First-principles data

With PBEsol, we obtain for NaIn3P2Te2 (P-4m2) (on the lattice of AgIn3P2Te2) a calculated Eg (direct) of 0.737 eV. With optPBE-vdW, we obtain for Cd5Zn2Se7 (R3m) (+1% biaxial strain in the (0001) plane) a calculated Eg (direct) of 0.538 eV. With CAM-B3LYP, we obtain for Ga2PSb (Pmc21) (on the lattice of Al2PSb) a calculated Eg (direct) of 3.292 eV. With HSE06, we obtain for β-MoSi2 (P6222) a calculated Eg (direct) of 1.101 eV and a median optical transition energy of 4.189 eV.